Calculations on the (10-13) facet of tin monotelluride (#186) with r2SCAN+rVV10 yield a surface energy per unit area of 0.39 J/m².
Calculations on the (11-20) facet of Ir7SnCuBi4Te3Se8 (#146) with DFT (r2SCAN) (remark: may be polar) yield a surface energy per unit area of 0.95 J/m².
Calculations on the (10-11) surface of Y4Ni3ZrO14 (R-3m) (no spin) with r2SCAN+U (remark: may be polar) yield a surface energy per unit area of 1.46 J/m².
With DFT (r2SCAN), we obtain for the (001) facet of NbMgB4 (#47) a surface energy per unit area of 3.11 J/m².
Calculations on the (11-1) facet of Bi2CaO4 (#15) with DFT (r2SCAN) yield a surface energy per unit area of 0.37 J/m².
With r2SCAN+rVV10, we obtain for the (0001) facet of Ti2PTe2 (#166) a surface energy per unit area of 0.19 J/m².
With r2SCAN+rVV10, we obtain for the (010) facet of NbSeBr3 (#13) a surface energy per unit area of 0.13 J/m².
Calculations on the (011) facet of Hg2K (#74) with DFT (r2SCAN) yield a surface energy per unit area of 0.22 J/m².